Calculated properties

Task: estimate the r²SCAN result for SmInO3 [Pnma].
Answer: mean atomic volume 13 Å³/atom

Q: What does r²SCAN give for FeAl2Si [P6_3/mmc]?
A: The rigidity modulus is 83 GPa and the Young's modulus (Y) is 212 GPa.

Task: estimate the HSE result for GeSi7 [R-3m].
Answer: calculated direct band gap 1.75 eV, calculated band gap in the presence of spin-orbit coupling 0.76 eV, ρ 2.73 g/cc and formation energy with respect to competing phases 8 meV/atom

Q: What does RPBE against the same mixture relaxed again give for RbKBa5Nb8O26 [P4/mmm] (compare: mixture)?
A: The RPBE energy relative to the mixture of competing phases is 11 meV/atom.

Q: What does r²SCAN give for RuAsSe [P2_1/c]?
A: The mean atomic volume is 18 Å³/atom.

Q: What does HSE give for LiLaTe2 [R-3m]?
A: The calculated Eg is 1.6 eV.

Q: What does r²SCAN give for PtIn [P6/mmm]?
A: The mean atomic volume is 21 Å³/atom.

Q: What does HSE06 (on a learned potential's structures, which DFT didn't relax again where its forces were small, with any size correction from that potential's own relaxations, and in HSE06's lattice) give for Ba5Ta4O15 [P6_3mc] (ion: Cu, by: interstitial, directions: 1)?
A: The copper interstitial migration energy along the most favorable pathway (HSE06) is 2.34 eV.